compound, system, method, remark, "ΔE_FS of a substitutional solute, bulk RuAl site to RuAl fracture surface (negative if bound) [eV]"
Cl on the Ru site at the coincidence interface between RuAl(110) and Ti-terminated TiN(111), "Γ = 1/1.64 atoms/nm², 13:21 interface supercell, twisted by 11.3°, TiN lattice strained 1.7% and -1.2%", r2SCAN meta-GGA, "not checked against measurements; an idealized interface, with no sites tried inside the TiN; the conductor would break within itself first", -4.69